Simulation summary

Task: estimate the r²SCAN result for NiFeHf4P2 (space group Pm, monoclinic).
Answer: hafnium 5d density of states at the Fermi energy per eV per hafnium atom 0.62, iron 3d density of states at the Fermi energy per eV per iron atom 0.76, nickel 3d density of states at the Fermi energy per eV per nickel atom 0.41 and phosphorus 3p density of states at the Fermi energy per eV per phosphorus atom 0.081

Q: What does r²SCAN give for AlW (space group P4/nmm, tetragonal)?
A: The tungsten 5d density of states at the Fermi energy per eV per tungsten atom is 0.57 and the aluminum 3p density of states at the Fermi energy per eV per aluminum atom is 0.14.

Task: estimate the r²SCAN result for Ni6Mg5Ge (space group Immm, orthorhombic).
Answer: nickel 3d density of states at the Fermi energy per eV per nickel atom 0.74, germanium 4s density of states at the Fermi energy per eV per germanium atom 0.059 and germanium 4p density of states at the Fermi energy per eV per germanium atom 0.42

Task: estimate the r²SCAN result for Ta2SeS2 (space group P2_1/m, monoclinic).
Answer: tantalum 5d density of states at the Fermi energy per eV per tantalum atom 0.79, selenium 4p density of states at the Fermi energy per eV per selenium atom 0.13 and sulfur 3p density of states at the Fermi energy per eV per sulfur atom 0.12

Q: What does r2SCAN+rVV10 give for Bi2ZnBaCs2 (space group Pmc2_1, orthorhombic)?
A: The barium 5d density of states at the Fermi energy per eV per barium atom is 0.007, the zinc 3d density of states at the Fermi energy per eV per zinc atom is 0.001, the bismuth 6s density of states at the Fermi energy per eV per bismuth atom is 0.001 and the bismuth 6p density of states at the Fermi energy per eV per bismuth atom is 0.051.

Q: What does r2SCAN+rVV10 give for BiHgSb (space group P2_1/m, monoclinic)?
A: The mercury 5d density of states at the Fermi energy per eV per mercury atom is 0.003, the bismuth 6s density of states at the Fermi energy per eV per bismuth atom is 0.015, the bismuth 6p density of states at the Fermi energy per eV per bismuth atom is 0.22, the antimony 5s density of states at the Fermi energy per eV per antimony atom is 0.024 and the antimony 5p density of states at the Fermi energy per eV per antimony atom is 0.20.

Task: estimate the r²SCAN result for CuNiCoSi (space group F-43m, cubic).
Answer: cobalt 3d density of states at the Fermi energy per eV per cobalt atom 0.38, nickel 3d density of states at the Fermi energy per eV per nickel atom 0.27, copper 3d density of states at the Fermi energy per eV per copper atom 0.12 and silicon 3p density of states at the Fermi energy per eV per silicon atom 0.19

Q: What does r²SCAN give for Pt3Co (space group P4/mmm, tetragonal)?
A: The cobalt 3d density of states at the Fermi energy per eV per cobalt atom is 1.04 and the platinum 5d density of states at the Fermi energy per eV per platinum atom is 0.58.

Q: What does r²SCAN give for Al3Fe5 (space group Im-3m, cubic)?
A: The iron 3d density of states at the Fermi energy per eV per iron atom is 0.99 and the aluminum 3p density of states at the Fermi energy per eV per aluminum atom is 0.26.

Task: estimate the r²SCAN result for InTi4 (space group Immm, orthorhombic).
Answer: titanium 3d density of states at the Fermi energy per eV per titanium atom 0.71, indium 5s density of states at the Fermi energy per eV per indium atom 0.014 and indium 5p density of states at the Fermi energy per eV per indium atom 0.18

Q: What does r²SCAN give for δ-InNi (space group Pm-3m, cubic)?
A: The nickel 3d density of states at the Fermi energy per eV per nickel atom is 0.51, the indium 5s density of states at the Fermi energy per eV per indium atom is 0.047 and the indium 5p density of states at the Fermi energy per eV per indium atom is 0.24.

Task: estimate the r²SCAN result for Al2Au3Mg2 (space group C2/m, monoclinic).
Answer: gold 5d density of states at the Fermi energy per eV per gold atom 0.069 and aluminum 3p density of states at the Fermi energy per eV per aluminum atom 0.42

Task: estimate the r²SCAN result for NbTi2P (space group Pnma, orthorhombic).
Answer: titanium 3d density of states at the Fermi energy per eV per titanium atom 0.72, niobium 4d density of states at the Fermi energy per eV per niobium atom 0.64 and phosphorus 3p density of states at the Fermi energy per eV per phosphorus atom 0.053

Task: estimate the r²SCAN result for FeCo3Pt4 (space group Pmma).
Answer: iron 3d density of states at the Fermi energy per eV per iron atom 0.24, cobalt 3d density of states at the Fermi energy per eV per cobalt atom 0.50 and platinum 5d density of states at the Fermi energy per eV per platinum atom 0.27

Task: estimate the r²SCAN result for SnYbTeO6 (space group P312, trigonal).
Answer: oxygen 2p density of states at the Fermi energy per eV per oxygen atom 0.050

Q: What does r²SCAN give for NiYP2 (space group I-4m2, tetragonal)?
A: The yttrium 4d density of states at the Fermi energy per eV per yttrium atom is 0.33, the nickel 3d density of states at the Fermi energy per eV per nickel atom is 0.34 and the phosphorus 3p density of states at the Fermi energy per eV per phosphorus atom is 0.23.